Calculated properties

wurtzite AlN (P63mc), C on N's site next to Ti on Al's site, charge +1, spin 1/2, about C3v symmetry, nucleus: N with 4 Al at 1.89 to 1.90 Å, 3.0 Å from the atom with the most spin, mean of 3 alike | HSE06 | isotropic ¹⁴N hyperfine coupling a 4.15 MHz | axial ¹⁴N hyperfine coupling b (A∥ = a + 2b) 2.87 MHz | quadrupole coupling eQVzz/h of ¹⁴N 0.33 MHz | field-gradient asymmetry η 0.36 | net spin on the atom (in its Voronoi cell) 0.051 electrons | net s spin on the atom (in its PAW sphere) 0.002 electrons
wurtzite GaN, N_Ga, charge -2, spin 1, about C1 symmetry, nucleus: N with 1 N at 1.27 Å and 1 Ga at 1.91 Å, part of the defect and with the most spin | HSE06 (remark: the state is in doubt; the ground state is unsure) | isotropic ¹⁴N hyperfine coupling a 35.0 MHz | axial ¹⁴N hyperfine coupling b (A∥ = a + 2b) -14.9 MHz | quadrupole coupling eQVzz/h of ¹⁴N -0.69 MHz | field-gradient asymmetry η 0.09 | net spin on the atom (in its Voronoi cell) 1.049 electrons | net s spin on the atom (in its PAW sphere) 0.036 electrons
h-BN, Be_B–C_N pair, at the measured lattice, charge 0, spin 1, about C2v symmetry, nucleus: N with 3 B at 1.44 to 1.46 Å, 2.4 Å from the atom with the most spin, mean of 2 alike | r2SCAN on HSE06 geometries (remark: the ground state is unsure; in a test radical the isotropic part was over 25% off the all-electron value) | isotropic ¹⁴N hyperfine coupling a 8.18 MHz | axial ¹⁴N hyperfine coupling b (A∥ = a + 2b) -1.31 MHz
monoclinic HfO2 (P21/c), Nb on Hf's site next to interstitial N, charge -1, spin 1/2, about C1 symmetry, nucleus: N with 1 O at 1.43 Å, 1 Nb at 2.10 Å and 2 Hf at 2.12 to 2.18 Å, part of the defect, 2.1 Å from the atom with the most spin | HSE06 (remark: this charge is never the stable one) | isotropic ¹⁴N hyperfine coupling a -3.21 MHz | axial ¹⁴N hyperfine coupling b (A∥ = a + 2b) 1.28 MHz | quadrupole coupling eQVzz/h of ¹⁴N 7.25 MHz | field-gradient asymmetry η 0.31 | net spin on the atom (in its Voronoi cell) 0.022 electrons | net s spin on the atom (in its PAW sphere) -0.001 electrons